Computed values

compound	symmetry	theory	calculated band gap [eV]
Be2Si3CN4	P21	evGW0	5.9